Calculated properties

| crystal | symmetry | case | functional | result |
|---|---|---|---|---|
| Ba₂BiSnS₅ | Cmc2₁ | - | r²SCAN+rVV10 | electrons per atom (filled shells, Ba 5p) 6.0; band centre from the Fermi level (filled shells, Ba 5p) -13.79 eV; electrons per atom (filled shells, Bi 6s) 1.9; band centre from the Fermi level (filled shells, Bi 6s) -11.48 eV; electrons per atom (filled shells, Bi 6p) 2.2; electrons per atom (filled shells, Sn 5s) 1.5 |
| Sr₂MgIr₄Sn₃ | P4̄m2 | 193Ir Mössbauer spectroscopy | r2SCAN meta-GGA | mean isomer shift against Ir metal -0.03 mm/s |
| Ca2Ni21B6 | Fm-3m | - | r2SCAN meta-GGA | nearest neighbours (Ni–B) 2.07 Å; nearest neighbours (Ni–Ni) 2.37 Å; nearest neighbours (Ca–Ni) 2.52 Å |
| HfTi₂As | Cmcm | - | r2SCAN meta-GGA | plasma frequency 2.62 eV; rms Fermi velocity 2.81 ×10⁵ m/s; resistivity times mean free path 21.5 ×10⁻¹⁶ Ω m²; lowest plasma frequency 1.64 eV; highest plasma frequency 3.86 eV; resistivity times mean free path along best axis 10.1 ×10⁻¹⁶ Ω m² |